formula & symmetry & method & result \\
\hline
Pt4Ag3 & Cm & r2SCAN & E$_{f}$ 0.0 eV per atom \\
SrRh$_{2}$SnSb & P4/nmm, #129 & r2SCAN & worst-axis resistivity scaling figure of merit ρ$_{0}$ × λ 34.5 ×10⁻¹⁶ Ω m² \\